Simulation summary

O vacancy near the o-HfO₂(100)/a-SiO₂ interface, 0.3 Å from interface 1 on the o-HfO₂ side, site with 2 Hf and 1 Si neighbours | TASK (remark: one site in one model; shallow levels aren't counted) | stable charge with the Fermi level at the VBM of orthorhombic HfO2 2 e | stable charge with the Fermi level at the CBM of orthorhombic HfO2 -2 e